Computed values

InP (indium phosphide) [F-43m], stretched along [100], otherwise unconstrained | DFT-r2SCAN | d(In–P) of the most stretched bond at tensile strain ε = 27.5% 2.718 Å | d(In–P) of the most stretched bond at tensile strain ε = 30% 2.738 Å | d(In–P) of the most stretched bond at tensile strain ε = 32.5% 2.756 Å | d(In–P) of the most stretched bond at tensile strain ε = 35% 2.774 Å | d(In–P) of the most stretched bond at tensile strain ε = 37.5% 2.789 Å | d(In–P) of the most stretched bond at tensile strain ε = 40% 2.797 Å